| Formula | Symmetry | Method | Remark | Mixing enthalpy with respect to Pccn Bi₂O₃ and Pccn Sb₂O₃ [meV atom⁻¹] |
|---|---|---|---|---|
| BiSbO₃ | Pna2₁ | r2SCAN+D3(BJ) | doubtful: it includes the strain energy of another functional's geometry | -14.37 |
| Bi₇SbO₁₂ | P1 | DFT (LDA) | doubtful: it includes the strain energy of another functional's geometry | -2.047 |